We ran r²SCAN with HSE06's shift on non-crystalline (In2O3)0.398(SiO2)0.438(Ga2O3)0.164 (remark: a learned potential made the glass) and found that its theoretical optical band gap (Tauc) is 3.11 eV and its refractive index at 633 nm is 1.865.
We ran r²SCAN with HSE06's shift on non-crystalline (SiO2)0.576(MgO)0.377(Y2O3)0.047 (remark: a learned potential made the glass) and found that its theoretical optical band gap (Tauc) is 6.25 eV and its refractive index at 633 nm is 1.613.
We ran r²SCAN with HSE06's shift on non-crystalline (Al2O3)0.724(ZrO2)0.276 (remark: a learned potential made the glass) and found that its theoretical optical band gap (Tauc) is 5.67 eV and its refractive index at 633 nm is 1.770.
We ran r²SCAN with HSE06's shift on non-crystalline Ge38Te22Se40 (remark: a learned potential made the glass; this method failed a lab check: Tauc gap, between like materials) and found that its theoretical optical band gap (Tauc) is 0.871 eV.
When amorphous Hf57Al26Ba17 oxynitride with 29% N is calculated with r²SCAN with HSE06's shift (remark: a learned potential made the glass), the theoretical optical band gap (Tauc) is 3.80 eV and the refractive index at 633 nm is 2.096.
We ran r²SCAN with HSE06's shift on non-crystalline Si0.6Al0.4O0.554N0.831 (remark: a learned potential made the glass) and found that its theoretical optical band gap (Tauc) is 4.99 eV and its refractive index at 633 nm is 1.875.
We ran r²SCAN with HSE06's shift on non-crystalline (SiO2)0.671(Al2O3)0.176(CaO)0.153 (remark: a learned potential made the glass) and found that its theoretical optical band gap (Tauc) is 6.68 eV and its refractive index at 633 nm is 1.561.
When non-crystalline (SiO2)0.61(MgO)0.39 is calculated with r²SCAN with HSE06's shift (remark: a learned potential made the glass), the theoretical optical band gap (Tauc) is 6.08 eV and the refractive index at 633 nm is 1.546.
We ran r²SCAN with HSE06's shift on amorphous Ge22Sb9Te45Se24 (remark: a learned potential made the glass; this method failed a lab check: Tauc gap, between like materials) and found that its theoretical optical band gap (Tauc) is 0.788 eV.
When amorphous Ti73Ta18Si9 oxide is calculated with r²SCAN with HSE06's shift (remark: a learned potential made the glass), the theoretical optical band gap (Tauc) is 4.14 eV and the refractive index at 633 nm is 2.253.
When non-crystalline (HfO2)0.718(SiO2)0.256(La2O3)0.026 is calculated with r²SCAN with HSE06's shift (remark: a learned potential made the glass), the theoretical optical band gap (Tauc) is 5.72 eV and the refractive index at 633 nm is 1.929.
When non-crystalline (Ta2O5)0.613(TiO2)0.226(SiO2)0.161 is calculated with r²SCAN with HSE06's shift (remark: a learned potential made the glass), the theoretical optical band gap (Tauc) is 4.53 eV and the refractive index at 633 nm is 2.099.
We ran r²SCAN with HSE06's shift on non-crystalline (SiO2)0.667(B2O3)0.18(Na2O)0.153 (remark: a learned potential made the glass) and found that its theoretical optical band gap (Tauc) is 6.52 eV and its refractive index at 633 nm is 1.478.
We ran r²SCAN with HSE06's shift on non-crystalline Hf0.54La0.46O1.018N0.501 (remark: a learned potential made the glass) and found that its theoretical optical band gap (Tauc) is 3.40 eV and its refractive index at 633 nm is 2.277.
When non-crystalline Si0.66B0.34O0.563N0.845 is calculated with r²SCAN with HSE06's shift (remark: a learned potential made the glass), the theoretical optical band gap (Tauc) is 4.74 eV and the refractive index at 633 nm is 1.785.
When non-crystalline (Al2O3)0.25(TiO2)0.475(HfO2)0.275 is calculated with r²SCAN with HSE06's shift (remark: a learned potential made the glass), the theoretical optical band gap (Tauc) is 4.28 eV and the refractive index at 633 nm is 2.061.
We ran r²SCAN with HSE06's shift on non-crystalline (B2O3)0.438(P2O5)0.215(SiO2)0.347 (remark: a learned potential made the glass) and found that its theoretical optical band gap (Tauc) is 7.67 eV and its refractive index at 633 nm is 1.499.
We ran r²SCAN with HSE06's shift on non-crystalline (HfO2)0.889(Nb2O5)0.111 (remark: a learned potential made the glass) and found that its theoretical optical band gap (Tauc) is 4.48 eV and its refractive index at 633 nm is 2.142.
We ran r²SCAN with HSE06's shift on non-crystalline (Y2O3)0.613(SrO)0.387 (remark: a learned potential made the glass) and found that its theoretical optical band gap (Tauc) is 4.87 eV and its refractive index at 633 nm is 1.934.
We ran r²SCAN with HSE06's shift on non-crystalline Sb45Se55 (remark: a learned potential made the glass; this method failed a lab check: Tauc gap, between like materials) and found that its theoretical optical band gap (Tauc) is 1.12 eV.
We ran r²SCAN with HSE06's shift on non-crystalline Ge35Te15S50 (remark: a learned potential made the glass; this method failed a lab check: Tauc gap, between like materials) and found that its theoretical optical band gap (Tauc) is 1.54 eV.
When non-crystalline Ge21Si18S61 is calculated with r²SCAN with HSE06's shift (remark: a learned potential made the glass; this method failed a lab check: Tauc gap, between like materials), the theoretical optical band gap (Tauc) is 2.38 eV.
When a-Al-Mg-Ti-O (cation ratio Al:Mg:Ti = 57:35:8) is calculated with r²SCAN with HSE06's shift (remark: a learned potential made the glass), the theoretical optical band gap (Tauc) is 4.68 eV and the refractive index at 633 nm is 1.723.
When non-crystalline Sn15Ge17Te53S15 is calculated with r²SCAN with HSE06's shift (remark: a learned potential made the glass; this method failed a lab check: Tauc gap, between like materials), the theoretical optical band gap (Tauc) is 0.536 eV.
We ran r²SCAN with HSE06's shift on non-crystalline (SnO2)0.76(SiO2)0.24 (remark: a learned potential made the glass) and found that its theoretical optical band gap (Tauc) is 2.74 eV and its refractive index at 633 nm is 1.917.
When amorphous La55Ti30Zr10Si5 oxide is calculated with r²SCAN with HSE06's shift (remark: a learned potential made the glass), the theoretical optical band gap (Tauc) is 4.64 eV and the refractive index at 633 nm is 2.098.
When non-crystalline (SnO2)0.54(HfO2)0.26(SiO2)0.12(WO3)0.08 is calculated with r²SCAN with HSE06's shift (remark: a learned potential made the glass), the theoretical optical band gap (Tauc) is 3.62 eV and the refractive index at 633 nm is 1.989.
When non-crystalline (Ta2O5)0.61(La2O3)0.39 is calculated with r²SCAN with HSE06's shift (remark: a learned potential made the glass), the theoretical optical band gap (Tauc) is 4.93 eV and the refractive index at 633 nm is 2.067.
When non-crystalline Ge40Se46S14 is calculated with r²SCAN with HSE06's shift (remark: a learned potential made the glass; this method failed a lab check: Tauc gap, between like materials), the theoretical optical band gap (Tauc) is 1.36 eV.
We ran r²SCAN with HSE06's shift on amorphous Ta56Y27Zr17 oxide (remark: a learned potential made the glass) and found that its theoretical optical band gap (Tauc) is 4.88 eV and its refractive index at 633 nm is 2.092.
We ran r²SCAN with HSE06's shift on non-crystalline Ge40Te35S25 (remark: a learned potential made the glass; this method failed a lab check: Tauc gap, between like materials) and found that its theoretical optical band gap (Tauc) is 0.533 eV.
When non-crystalline Si0.81B0.19O0.455N0.967 is calculated with r²SCAN with HSE06's shift (remark: a learned potential made the glass), the theoretical optical band gap (Tauc) is 4.70 eV and the refractive index at 633 nm is 1.853.